Computed values

Ti2AlC [P63/mmc], La on Ti's site
functional: DFT (r2SCAN)
Bader charge of La: 1.18 e
magnetic moment of La: 0 μB
relaxation volume: 16.1 Å³
shortest La-C distance: 2.63 Å
shortest La-Al distance: 3.01 Å
shortest La-Ti distance: 3.21 Å